DFT results

Crystal & Space group & Method & Result \\
\hline
LaCu2O4 & C2/c & Boltzmann equation in the hybrid HSE06 & fraction of the lattice thermal conductivity due to wave-like tunneling at 300 K with the HSE06 hybrid functional 3.00 %; mean phonon Γ/ω (HSE06, 300 K) 1.3 % \\
Mg2ZnV2O8 & P21 & Boltzmann equation in the hybrid HSE06 & fraction of the lattice thermal conductivity due to wave-like tunneling at 300 K with the HSE06 hybrid functional 20 %; ratio of maximum to minimum directional lattice thermal conductivity at 300 K from the Boltzmann transport equation with HSE06 1.71; min. principal κ$_{L}$ (300 K, BTE, HSE06) 1.74 W/m·K; mean phonon Γ/ω (HSE06, 300 K) 3.1 %; average κ$_{L}$ at 300 K (HSE06, BTE) 2.29 W/m·K \\
MgCrV(PO4)2F2 & P-1 & Boltzmann equation in the hybrid HSE06 & fraction of the lattice thermal conductivity due to wave-like tunneling at 300 K with the HSE06 hybrid functional 5.00 %; mean phonon Γ/ω (HSE06, 300 K) 1.7 % \\
AgNi2TeO6 & P1 & Boltzmann equation in the hybrid HSE06 & fraction of the lattice thermal conductivity due to wave-like tunneling at 300 K with the HSE06 hybrid functional 4.00 %; mean phonon Γ/ω (HSE06, 300 K) 2.2 % \\
orthorhombic CuLuO$_{3}$ & Pnma & Boltzmann equation in the hybrid HSE06 & fraction of the lattice thermal conductivity due to wave-like tunneling at 300 K with the HSE06 hybrid functional 5.00 %; ratio of maximum to minimum directional lattice thermal conductivity at 300 K from the Boltzmann transport equation with HSE06 2.41; min. principal κ$_{L}$ (300 K, BTE, HSE06) 4.02 W/m·K; mean phonon Γ/ω (HSE06, 300 K) 1.6 %; average κ$_{L}$ at 300 K (HSE06, BTE) 6.40 W/m·K \\